Calculated properties

At the PBEsol level, AgCuIn [I4mm] (uniaxial strain ∥ [001]: +1%, transverse dimensions constant) shows a density of electronic states g(E) within roughly 0.2 eV on either side of the Fermi level of 0.255 states/eV per atom, an average vF of 11.74 10⁵ m/s, a strain energy Es of 0.654 meV per atom and a longitudinal stress in uniaxial tension (+) or compression (−) of 1.334 GPa.

According to PBE+D3(BJ), 1T-TiSe2 has a density of electronic states g(E) within roughly 0.2 eV on either side of the Fermi level of 0.312 states/eV per atom and an average vF of 4.180 10⁵ m/s.

According to LDA, face-centered cubic Au has a density of electronic states g(E) within roughly 0.2 eV on either side of the Fermi level of 0.279 states/eV per atom and an average vF of 13.46 10⁵ m/s.

According to r²SCAN+rVV10, HfNbTi2Si4 [Pmmm] has a density of electronic states g(E) within roughly 0.2 eV on either side of the Fermi level of 0.508 states/eV per atom.

At the PBE level, TiTa2Si6 [C222] (uniaxial strain ∥ [010]: -3%, transverse dimensions constant) shows a density of electronic states g(E) within roughly 0.2 eV on either side of the Fermi level of 0.232 states/eV per atom, a strain energy Es of 16.07 meV per atom and a longitudinal stress in uniaxial tension (+) or compression (−) of -12.22 GPa.

According to PBE, Nb3CrN4 [C2/m] (remark: not the ground state) has a density of electronic states g(E) within roughly 0.2 eV on either side of the Fermi level of 0.496 states/eV per atom, a spin polarization near the Fermi level of 21.34 % and a highest spin moment of any atom of 2.237 μ_B.

According to r²SCAN, Ga2NAs [P3m1] (+2.4% biaxial strain parallel to (0001), zero out-of-plane strain) has a density of electronic states g(E) within roughly 0.2 eV on either side of the Fermi level of 0.123 states/eV per atom.

At the PBE level, HfZrNb3CN4 [Imm2] (biaxial ε∥ = -3%, (001) plane) shows a density of electronic states g(E) within roughly 0.2 eV on either side of the Fermi level of 0.362 states/eV per atom, a strain energy Es of 31.62 meV per atom and a mean in-plane stress (negative in compression) of -15.35 GPa.